Computed values

HSE predicts that the N–N complex (N(O)–N(O)) in rutile germanium dioxide (No. 136) (charge +1, spin 1/2, about C1 symmetry, nucleus: Ge with 5 O at 1.84 to 1.93 Å and 1 N at 1.93 Å, 1.93 Å from the atom with the most spin) (remark: this charge is never the stable one) has a Voronoi spin population of the atom of -0.005 electrons, a PAW-sphere s spin population of the atom of -0.005 electrons, a site-projected net spin of p character (PAW sphere) of -0.007 electrons and a N_d↑ − N_d↓ in the atom's PAW sphere of 0.001 electrons. r²SCAN gives GaP (F-43m) with Te on 6.25% of the P sites (1.5×10²¹ cm⁻³) (periodic array of neutral dopants, at the undoped r2SCAN lattice) (remark: the same calculation in HSE06 missed its lab check) a SOC-induced change in the optical effective mass (undoped host, rigid-band approximation, same electron concentration) of 0.0 %.